Computed values

Fm-3m LiF(100) on Fm-3m KCl(100)
functional: r2SCAN+rVV10 with HSE06 band edges
valence offset (film less substrate): -1.88 eV
conduction offset (film less substrate): 3.38 eV

ZnTe(110) (F-43m) grown on SrGd2O4(001) (Pnma)
functional: r2SCAN+rVV10 with HSE06 band edges
remark: 4f levels left out
valence offset (film less substrate): 1.82 eV
conduction offset (film less substrate): -1.24 eV

Fm-3m PbF2(110) on Fddd Ag2SeO4(011)
functional: r2SCAN+rVV10 with HSE06 band edges
valence offset (film less substrate): -1.26 eV
conduction offset (film less substrate): 2.13 eV

NaCl(110) (Fm-3m) grown on LaFeO3(001) (Pnma), coincidence cell 2
functional: r2SCAN+rVV10 with HSE06 band edges
valence offset (film less substrate): -1.15 eV
conduction offset (film less substrate): 1.88 eV